DFT results

Calculations on an O atom (bonded to 1 In, 1 Ga and 1 Zn; 3.96 Å from the defect) at interstitial H (charge -1; as H on metal; nearest metals Zn at 1.8 Å, Zn at 2.0 Å, Ga at 2.0 Å, Ga at 2.8 Å and Zn at 3.1 Å) in amorphous phase of InGaZnO4 (3 K/ps quench) with r2SCAN (remark: not checked against measurements; a learned potential made the glass; usually not the lowest form at this charge; without the cell's charged background, about 0.2 eV higher per unit of positive charge; with the core hole its sign may differ) yield a ΔE_B(O 1s, initial state) with respect to the pristine-film O average of -0.38 eV and an initial-state ΔBE(O 1s) vs. the same atom without the defect of -0.02 eV.
With transition-state theory on ωB97M-V//r2SCAN+rVV10 with a CCSD(T) cluster correction, we obtain for the reaction O-SiCl3* + H2O → O-SiCl2(OH)* + HCl (co-reactant's ligand exchange; following O-H* + SiCl4 → O-SiCl3* + HCl; the grafted Si is bonded to one O of the surface) on SiO2(101) surface (α-cristobalite) bearing 4.9 OH/nm² as single silanols (1.63 nm² supercell) (remark: r2SCAN+rVV10 missed its lab check on barriers; a higher saddle may lie on the way) a log k (base 10, s⁻¹) referenced to the adsorbed state, T = 300 °C of 3.9 and a log k (base 10, s⁻¹) referenced to the adsorbed state, T = 400 °C of 4.9.